DFT results

Q: What does r²SCAN give for ordered Ga₀.₅Al₀.₅N(0 1 0) surface (space group Pmc2₁)?
A: The semilocal electron affinity is 2.64 eV and the semilocal ionisation energy is 6.21 eV.

Task: estimate the r²SCAN result for Ba₂MoO₃F₄ (space group Cc).
Answer: energy of formation -3.37 eV/atom